compound, symmetry, system, functional, result
Ni-Al-Cu compound Ni₆AlCu, No. 12, -, r²SCAN+rVV10, density of states within about 0.4 eV of the Fermi level 0.879 states/eV per atom; spin polarisation near the Fermi level -60.19 %; largest spin moment on one atom 0.662 μB
Ti2VRuO6, R3, -, r2SCAN, density of states within about 0.4 eV of the Fermi level 0.412 states/eV per atom; spin polarisation near the Fermi level 69.88 %; largest spin moment on one atom 1.986 μB
Fe-Co-Ni compound Fe₃Co₃Ni₄, No. 156, -, r2SCAN, density of states within about 0.4 eV of the Fermi level 0.789 states/eV per atom; spin polarisation near the Fermi level -66.10 %; largest spin moment on one atom 2.810 μB
Pd2AuCu2, Cmcm, -, PBEsol, density of states within about 0.4 eV of the Fermi level 0.630 states/eV per atom; shear modulus (Hill average) 45.20 GPa; Young's modulus (Hill average) 125.3 GPa; highest zone-centre vibration of the computed cell 232.6 cm⁻¹; Poisson's ratio (Hill average) 0.387; longitudinal speed of sound in a polycrystal 4.344 km/s
Hf-Cu-Al compound HfCu₂Al, No. 194, -, TM, density of states within about 0.4 eV of the Fermi level 0.358 states/eV per atom
Fe-Al compound FeAl₆, No. 63, "cobalt substitutional on aluminum (site 3 of 3), substitution level 1/24", HSE12, density of states within about 0.4 eV of the Fermi level 0.198 states/eV per atom
calcium palladium gallium phosphide (Ca₂Pd₇GaP₃), No. 119, -, PBEsol, density of states within about 0.4 eV of the Fermi level 0.407 states/eV per atom
NiCuIn3, P3m1, -, r2SCAN, density of states within about 0.4 eV of the Fermi level 0.243 states/eV per atom
titanium trialuminide, No. 139, "hafnium substitutional on titanium (site 1 of 2), 12.5% Hf doping", vdW-DF-C09, density of states within about 0.4 eV of the Fermi level 0.375 states/eV per atom
barium iridium oxide (Ba₂IrO₄), No. 139, "silicon substitutional on oxygen (next to 1 Ir), substitution level 1/20", HISS, density of states within about 0.4 eV of the Fermi level 0.163 states/eV per atom
Nb-Mo compound Nb₇Mo, No. 123, "neutral niobium-site vacancy (site 1 of 4), cell size N_atoms = 32", r2SCAN, density of states within about 0.4 eV of the Fermi level 1.177 states/eV per atom
titanium oxide (Ti₅O), No. 15, "neutral interstitial nitrogen, cell size N_atoms = 36", PBEsol, density of states within about 0.4 eV of the Fermi level 0.824 states/eV per atom
Ca-Cu compound Ca₄Cu, No. 2, -, PBEsol, density of states within about 0.4 eV of the Fermi level 1.005 states/eV per atom
Mg3Pt12Au, P4/mmm, -, BEEF-vdW, density of states within about 0.4 eV of the Fermi level 0.863 states/eV per atom
tantalum niobium carbide (Ta₄Nb₂C₃), No. 157, "neutral interstitial niobium, cell size N_atoms = 27", PBEsol, density of states within about 0.4 eV of the Fermi level 0.433 states/eV per atom
Sr-Ga compound SrGa₆, No. 125, -, PBEsol, density of states within about 0.4 eV of the Fermi level 0.261 states/eV per atom
nickel boride (NiB₄), No. 166, "nitrogen substitutional on boron (7-fold site), substitution level 1/52", HSE06, density of states within about 0.4 eV of the Fermi level 0.101 states/eV per atom
Ti-Sn compound Ti₅Sn₄, No. 193, "neutral titanium-site vacancy (7-fold site), cell size N_atoms = 36", HISS, density of states within about 0.4 eV of the Fermi level 0.540 states/eV per atom
Y3Pd2, R-3, -, PBEsol, density of states within about 0.4 eV of the Fermi level 1.003 states/eV per atom
Zr-Ti-Pd-In compound ZrTiPdIn, No. 99, "neutral indium-site vacancy, cell size N_atoms = 32", PBEsol, density of states within about 0.4 eV of the Fermi level 1.124 states/eV per atom
Ga₃N₂As, No. 156, "neutral arsenic-site vacancy (site 1 of 2), cell size N_atoms = 36", HISS, density of states within about 0.4 eV of the Fermi level 0.037 states/eV per atom
Hf-Ta-Fe compound HfTaFe₄, No. 216, -, mBEEF, density of states within about 0.4 eV of the Fermi level 0.732 states/eV per atom; spin polarisation near the Fermi level -20.43 %; largest spin moment on one atom 2.254 μB
Mo-Rh compound MoRh₇, No. 225, "neutral rhodium-site vacancy (next to 2 Mo and 10 Rh), cell size N_atoms = 32", PBEsol, density of states within about 0.4 eV of the Fermi level 1.135 states/eV per atom
PdPtTe₃Se, -, "neutral tellurium-site vacancy (site 1 of 3) in a sheet, cell size N_atoms = 24", HISS+SOC, density of states within about 0.4 eV of the Fermi level 0.294 states/eV per atom